{"formula": "monoclinic diarsenic triselenide", "measured": "band gap = 2.1 eV (crystalline)", "xc": "an optimally tuned hybrid with spin-orbit coupling", "calculated E_gap [eV]": 2.12}
{"formula": "Zr₇GeMo₁₆O₆₄", "sg": "C2/m, monoclinic", "xc": "HSE", "calculated E_gap [eV]": 4.52}
{"formula": "PrCuAl₂", "sg": "R3̄m, rhombohedral", "xc": "r²SCAN", "remark": "4f levels left out", "calculated E_gap [eV]": 0.00}
{"formula": "Nb₁₃Sn₃", "sg": "Pmmm, orthorhombic", "case": "non-spin-polarized", "xc": "r²SCAN", "calculated E_gap [eV]": 0.00}
{"formula": "ilmenite-type zinc metagermanate", "xc": "HSE", "calculated E_gap [eV]": 4.42}
{"formula": "Sn₃Te₄", "sg": "R3̄m, rhombohedral", "xc": "r2SCANh", "calculated E_gap [eV]": 0.00}
{"formula": "InAsS₄", "sg": "I4̄, tetragonal", "xc": "HSE06+D3", "calculated E_gap [eV]": 2.96}
{"formula": "Li₅AlSi₂O₈", "sg": "C2, monoclinic", "xc": "HSE", "calculated E_gap [eV]": 6.64}
{"formula": "Ca₂₄Ru₅MoO₃₆", "sg": "P3̄, trigonal", "xc": "r²SCAN", "calculated E_gap [eV]": 0.00}
{"formula": "Zr3WN6", "sg": "Cmc21", "xc": "G0W0 with spin-orbit coupling", "calculated E_gap [eV]": 2.56}
{"formula": "Sr₂₄Hf₅VO₃₆", "sg": "P1̄, triclinic", "xc": "r2SCAN0", "calculated E_gap [eV]": 4.28}
{"formula": "Li₃TlCl₆", "sg": "R3, rhombohedral", "xc": "HSE", "calculated E_gap [eV]": 3.51}